Ru-Co compound Ru3Co in P6_3/mmc, (0001)-oriented surface, slab thickness = 8.3 Å by CHGNet 0.3.0 (machine-learned potential) -> γ_surf 1.62 J/m^2
Ru-Pt compound RuPt5 in P4/mmm, (101)-oriented surface, slab thickness = 8.0 Å by HSE (remark: doubtful: it includes the strain energy of another functional's geometry) -> γ_surf 2.17 J/m^2
Zr3NiCu2Al3 in P-62m, (10-10) surface, 16.9 Å film by EAM (force field) -> γ_surf 1.85 J/m^2
Zr-Zn-In compound Zr4ZnIn in C2/m, (110)-oriented surface, slab thickness = 3.6 Å by HSE (remark: doubtful: it includes the strain energy of another functional's geometry) -> γ_surf 1.71 J/m^2
Ir3Rh in Pm-3m, (111) surface, 17.6 Å film by HSE03 (remark: doubtful: it includes the strain energy of another functional's geometry) -> γ_surf 2.61 J/m^2
Rh-In compound RhIn2 in Fm-3m, (111)-oriented surface, slab thickness = 10.9 Å by r²SCAN -> γ_surf 0.92 J/m^2
Hf2CoNi6 in C2/m, (001) surface, 5.9 Å film by r²SCAN -> γ_surf 2.41 J/m^2
BeGeN2 (110) surface in I-42d, slab thickness = 4.4 Å by LDA (remark: doubtful: it includes the strain energy of another functional's geometry) -> γ_surf 2.80 J/m^2
Cd2SiO4 (001) surface in Fddd, slab thickness = 11.8 Å by r²SCAN -> γ_surf 0.96 J/m^2
Fe-Co-Pt compound Fe2CoPt in I-4m2, (100)-oriented surface, slab thickness = 3.6 Å by BEEF-vdW (remark: doubtful: it includes the strain energy of another functional's geometry) -> γ_surf 2.14 J/m^2
A-Gd2O3 (11-20) surface, slab thickness = 7.4 Å by PET-OMat-S+D3(BJ) (machine-learned potential) -> γ_surf 1.57 J/m^2
Ca-Mg-Au-In compound CaMgAuIn in C2/m, (110)-oriented surface, slab thickness = 12.4 Å by r2SCAN+SOC -> γ_surf 1.00 J/m^2